Crystal & Space group & Case & experiment & Theory & Remark & Result \\
\hline
YLiCl$_2$ & P6$_3$/mmc, #194 & spin-unpolarized & - & DFT (r2SCAN) & - & theoretical band gap 0.2 eV \\
CrLi$_3$F$_6$ & R3, #146 & - & - & hybrid DFT (HSE06) & - & band gap by HSE06 6.01 eV \\
rubidium hexafluoridobromate(V) (RbBrF$_6$) & R-3m, #166 & - & - & DFT (r2SCAN) & - & volume 17 Å³/atom \\
Ir$_4$Mg$_2$CaGe$_2$ & I4/mmm, #139 & - & - & DFT (r2SCAN) & - & shear modulus 65 GPa; Young's modulus 168 GPa \\
CuLiRb$_2$Cl$_6$ & Fm-3m, #225 & - & - & r²SCAN+rVV10 & - & largest atomic moment 0.81 μB; magnetisation 0.00 T; lead of parallel spins over the best other order -38.7 meV per magnetic atom \\
Co$_2$Sc$_3$Ge$_3$ & Cmcm, #63 & - & - & DFT-PBE & - & density 5.89 g/cm³; energy above competing phases 14 meV/atom; cohesive energy 4.94 eV/atom; states at Fermi level 0.55 per eV per atom \\
vanadium(III) oxide hydroxide (VO(OH)) & Pmn2$_1$, #31 & - & - & r²SCAN+U+rVV10 & - & theoretical least direct gap 0.99 eV \\
BaAl2O4 & Ama2 & - & BaAl2O4 (P63): density = 3.99 g/cm³ & DFT (r2SCAN) & - & density 4.08 g/cm³; energy above competing phases -24 meV/atom; cohesive energy 6.27 eV/atom \\
Ga$_2$Na$_2$O$_3$ & C2/m, #12 & - & - & DFT (r2SCAN) & - & energy of formation -1.8 eV/atom \\
BeCN$_2$ & I-42d, #122 & - & - & DFT (r2SCAN) & - & electronic permittivity by r2SCAN 3.51 \\
Zr3Al3C5 & P-6m2 & - & - & DFT-PBEsol & metallic, and in good metals electrons carry most of the heat & Debye mean of the sound speeds 6.02 km/s; highest sound speed in any direction 9.00 km/s; lowest sound speed in any direction 5.28 km/s; acoustic impedance of a polycrystal 46.3 MRayl; least lattice thermal conductivity at 300 K by Cahill's model 1.49 W/(m K) \\
Re$_2$Mo$_3$Hf$_9$ & P6$_3$/mmc, #194 & - & - & DFT (r2SCAN) & - & theoretical band gap 0.0 eV \\
KBF4 & P-43m & - & - & hybrid DFT (HSE06) & - & net moment 0.0 μB/atom \\
TlNpO3 & P4/mbm & - & - & DFT (r2SCAN) & - & volume 16 Å³/atom \\
MgZrNi2Sb2 & P-4m2 & - & - & DFT-PBE & - & theoretical band gap 0.1 eV \\
Zr$_2$CsCl$_9$ & P-6m2, #187 & - & - & DFT-PBE & - & net moment 0.0 μB/atom \\
Fe$_6$Mn$_2$C & Fm-3m, #225 & - & - & DFT (r2SCAN) & - & density 7.69 g/cm³; energy above competing phases 191 meV/atom; cohesive energy 4.51 eV/atom; states at Fermi level 0.51 per eV per atom \\
S2O3Cl4 & P-1 & - & - & r²SCAN+D4 & - & energy of formation -0.7 eV/atom \\
Ga$_2$MnRbO$_5$ & Ama2, #40 & double counting: following, kelvin: 600 & - & PBEsol+DMFT at 600 K, paramagnetic & - & gap of the paramagnet by DMFT 2.8 eV; paramagnet's largest lasting local moment along one axis by DMFT 4.0 μB; largest instantaneous local moment along one axis by DMFT 4.04 μB \\
chromous fluoride (CrF$_2$) & Cmce, #64 & - & CrF2 (distorted rutile, P21/c): ordered moment = 4 μB (for Cr) & r²SCAN+U & - & largest atomic moment 2.91 μB; magnetisation 0.00 T; lead of parallel spins over the best other order -108 meV per magnetic atom \\
RbICl2 & R-3m & - & - & DFT (r2SCAN) & - & electronic permittivity by r2SCAN 3.32 \\
calcite-type chromium orthoborate & - & - & - & r²SCAN+U & - & bulk modulus 214 GPa \\
Eu4N2HBr & R-3m & - & - & DFT (r2SCAN) & - & density 7.52 g/cm³; energy above competing phases 5 meV/atom; cohesive energy 4.02 eV/atom; states at Fermi level 0.71 per eV per atom \\
NH$_3$Br & Cm, #8 & - & N2H5Br(HBr) (solid): formation enthalpy = -64.8 kcal/mol (298 K) & r²SCAN+D4 & - & energy of formation -0.3 eV/atom \\
CrAlLaS$_4$ & I-4, #82 & - & - & r²SCAN+rVV10 & - & largest atomic moment 3.26 μB; magnetisation 0.00 T; lead of parallel spins over the best other order -8 meV per magnetic atom \\
Li2MgMnF6 & R3 & - & - & r²SCAN+U & - & density 3.29 g/cm³; energy above competing phases 19 meV/atom \\
NbMnO$_3$ & P-1, #2 & - & - & r²SCAN+U & - & volume 12 Å³/atom \\
Mn3Cr2F12 & R-3 & - & - & r²SCAN+U & - & density 3.84 g/cm³; energy above competing phases 63 meV/atom \\
Fe$_3$TiSc$_2$Si$_3$ & Ima2, #46 & - & - & DFT-PBE & - & largest atomic moment 1.00 μB; magnetisation 0.00 T; size of the spin polarisation at Fermi level 0.0 % \\
InTlSr$_2$ & Fm-3m, #225 & spin-unpolarized & - & DFT (r2SCAN) & - & volume 34 Å³/atom \\
Mo3Se2I2 & P1 & - & - & DFT (r2SCAN) & - & energy of formation -0.5 eV/atom \\
SnTi$_2$PbO$_6$ & Pmm2, #25 & - & - & hybrid DFT (HSE06) & - & theoretical least direct gap 2.57 eV \\